| formula | system | method | remark | result |
|---|---|---|---|---|
| amorphous Ga-Zn oxide (Ga:Zn = 1:1) | Zn atom (bonded to 4 O; 3.70 Å from the defect) at an O vacancy holding two H (charge +2; as one H on metal and a hydroxyl; the missing O was bonded to 2 Ga and 1 Zn; nearest metals Ga at 1.7 Å, Ga at 2.1 Å, Zn at 2.2 Å, Zn at 3.3 Å and Zn at 3.5 Å) | HSE06 on r²SCAN geometries | such values missed their lab check; a learned potential made the glass | zinc-67 quadrupolar coupling C_Q 24.3 MHz |
| amorphous InGaZnO4 (cooled at 270 K/ps) | Zn atom (neighbours O at 1.93, 1.96, 2.17 and 2.38 Å; H at 1.66 Å; nearest metal In at 2.65 Å; 1.66 Å from the defect) at an O vacancy holding one H (charge -1; as H on metal; the missing O was bonded to 1 In, 1 Ga and 1 Zn; nearest metals Zn at 1.6 Å, In at 2.0 Å, Ga at 2.5 Å, Zn at 3.1 Å and Zn at 3.5 Å) | DFT-r2SCAN | such values missed their lab check; a learned potential made the glass; it may ionize in a larger cell; metals trap two of the electrons, and in HSE06 such forms are almost never as stable as charge +1; includes a lasting rearrangement of the glass | zinc-67 quadrupolar coupling C_Q 43.6 MHz; quadrupolar asymmetry 0.36 |
| amorphous 2:1:1 indium-gallium-zinc oxide | Zn atom (bonded to 5 O; to 4 O without the defect; 2.77 Å from the defect) at interstitial H (charge +1; as a hydroxyl; nearest metals Ga at 2.5 Å, In at 2.6 Å, In at 2.6 Å, Zn at 2.8 Å and In at 2.9 Å) | DFT-r2SCAN | such values missed their lab check; a learned potential made the glass | zinc-67 quadrupolar coupling C_Q -27.8 MHz; quadrupolar asymmetry 0.82 |
| amorphous In-Ga-Zn oxide (In:Ga:Zn = 4:2:3) | Zn atom (bonded to 4 O at 1.89 to 2.13 Å), defect-free, quenched sample 3 | DFT-r2SCAN | such values missed their lab check; a learned potential made the glass | zinc-67 quadrupolar coupling C_Q 31.5 MHz; quadrupolar asymmetry 0.68 |
| amorphous GaZnO_x (Ga/Zn = 1/5) | Zn atom (bonded to 4 O at 1.92 to 2.05 Å), quenched structure 2, no defects | HSE06 on r²SCAN geometries | such values missed their lab check; a learned potential made the glass | zinc-67 quadrupolar coupling C_Q 22.5 MHz |
| amorphous InZnO_x (In/Zn = 1/3) | Zn atom (bonded to 5 O; to 3 O without the defect; 3.49 Å from the defect) at interstitial H (charge -1; as H on metal; nearest metals Zn at 1.7 Å, Zn at 1.7 Å, In at 2.6 Å, Zn at 2.8 Å and Zn at 3.0 Å) | HSE06 on r²SCAN geometries | such values missed their lab check; a learned potential made the glass; usually not the lowest form at this charge; includes a lasting rearrangement of the glass | zinc-67 quadrupolar coupling C_Q 15.3 MHz |
| amorphous In-Zn oxide (In:Zn = 1:5) | Zn atom (bonded to 5 O; 3.56 Å from the defect) at an O vacancy holding one H (charge -1; as H on metal; the missing O was bonded to 4 Zn; nearest metals Zn at 1.8 Å, Zn at 1.9 Å, Zn at 2.4 Å, Zn at 2.6 Å and Zn at 3.2 Å) | DFT-r2SCAN | such values missed their lab check; a learned potential made the glass; it may ionize in a larger cell; metals trap two of the electrons, and in HSE06 such forms are almost never as stable as charge +1 | zinc-67 quadrupolar coupling C_Q 19.6 MHz; quadrupolar asymmetry 0.35 |
| amorphous In-Ga-Zn oxide (In:Ga:Zn = 1:3:6) | Zn atom (bonded to 4 O; 3.57 Å from the defect) at an O vacancy (charge 0; the missing O was bonded to 1 In, 2 Ga and 1 Zn; nearest metals Ga at 1.7 Å, Ga at 1.7 Å, Zn at 1.8 Å, In at 2.7 Å and Ga at 3.2 Å) | DFT-r2SCAN | such values missed their lab check; a learned potential made the glass | zinc-67 quadrupolar coupling C_Q 42.2 MHz; quadrupolar asymmetry 0.59 |
| amorphous 1:1:4 indium-gallium-zinc oxide | Zn atom (bonded to 3 O; 3.78 Å from the defect) at an O vacancy (charge +2; the missing O was bonded to 1 In, 1 Ga and 1 Zn; nearest metals In at 2.2 Å, Zn at 2.3 Å, Ga at 2.8 Å, Zn at 3.1 Å and Zn at 3.4 Å) | HSE06 on r²SCAN geometries | such values missed their lab check; a learned potential made the glass | zinc-67 quadrupolar coupling C_Q 53.4 MHz |
| amorphous InZnO_x (In/Zn = 1/1) | Zn atom (bonded to 4 O at 1.90 to 2.01 Å), quenched structure 3, no defects | r²SCAN with semicore states | such values missed their lab check; a learned potential made the glass | zinc-67 quadrupolar coupling C_Q -17.0 MHz |
| amorphous InZnO_x (In/Zn = 2/1) | Zn atom (bonded to 5 O at 1.92 to 2.11 Å), quenched structure 1, no defects | r²SCAN with semicore states | such values missed their lab check; a learned potential made the glass | zinc-67 quadrupolar coupling C_Q -5.3 MHz |
| amorphous 1:3:2 indium-gallium-zinc oxide | Zn atom (bonded to 4 O; 2.82 Å from the defect) at interstitial H (charge +1; as a hydroxyl; nearest metals Zn at 2.4 Å, Zn at 2.5 Å, In at 2.6 Å, Ga at 2.6 Å and In at 2.7 Å) | HSE06 on r²SCAN geometries | such values missed their lab check; a learned potential made the glass | zinc-67 quadrupolar coupling C_Q 23.4 MHz |
| amorphous In-Ga-Zn oxide (In:Ga:Zn = 5:1:6) | Zn atom (bonded to 4 O at 1.90 to 2.01 Å) (the higher in coupling of 2 such), defect-free, quenched sample 4 | HSE06 on r²SCAN geometries | such values missed their lab check; a learned potential made the glass | zinc-67 quadrupolar coupling C_Q 15.2 MHz |
| amorphous In-Ga-Zn oxide (In:Ga:Zn = 3:1:2) | Zn atom (bonded to 4 O; 3.67 Å from the defect) at an O vacancy holding one H (charge -1; as H on metal; the missing O was bonded to 3 In; nearest metals In at 1.5 Å, In at 2.2 Å, Ga at 2.5 Å, In at 2.7 Å and In at 3.5 Å) | HSE06 on r²SCAN geometries | such values missed their lab check; a learned potential made the glass; it may ionize in a larger cell; metals trap two of the electrons, and in HSE06 such forms are almost never as stable as charge +1; includes a lasting rearrangement of the glass | zinc-67 quadrupolar coupling C_Q -12.8 MHz |
| amorphous InZnO_x (In/Zn = 1/2) | Zn atom (bonded to 4 O at 1.96 to 1.99 Å) (the lower in coupling of 2 such), quenched structure 1, no defects | LAK on r²SCAN geometries | such values missed their lab check; a learned potential made the glass; the sign means little, as η is near 1 | zinc-67 quadrupolar coupling C_Q 13.4 MHz |
| amorphous 2:1:2 indium-gallium-zinc oxide | Zn atom (bonded to 3 O and 1 H; to 4 O without the defect; 1.72 Å from the defect) at an O vacancy holding one H (charge +1; as H on metal; the missing O was bonded to 2 In and 2 Zn; nearest metals Zn at 1.8 Å, Zn at 1.9 Å, In at 2.2 Å, In at 2.6 Å and Ga at 3.4 Å) | DFT-r2SCAN | such values missed their lab check; a learned potential made the glass | zinc-67 quadrupolar coupling C_Q -21.8 MHz; quadrupolar asymmetry 0.77 |
| amorphous In-Ga-Zn oxide (In:Ga:Zn = 1:1:2) | Zn atom (bonded to 4 O; 3.81 Å from the defect) at an O vacancy holding two H (charge +2; as one H on metal and a hydroxyl; the missing O was bonded to 3 In and 1 Zn; nearest metals Zn at 1.9 Å, In at 2.0 Å, In at 2.3 Å, In at 2.9 Å and Zn at 3.7 Å) | HSE06 on r²SCAN geometries | such values missed their lab check; a learned potential made the glass | zinc-67 quadrupolar coupling C_Q -30.8 MHz |
| amorphous GaZnO_x (Ga/Zn = 5/1) | Zn atom (bonded to 5 O at 1.90 to 2.29 Å), quenched structure 2, no defects | HSE06 on r²SCAN geometries | such values missed their lab check; a learned potential made the glass | zinc-67 quadrupolar coupling C_Q -25.0 MHz |